[DFT-PBEsol] Y5NiSe4 (I4/m): calculated band gap = 0.00 eV
[DFT-r2SCAN] Cr2Mn3Al (P4/mmm, tetragonal): calculated band gap = 0.00 eV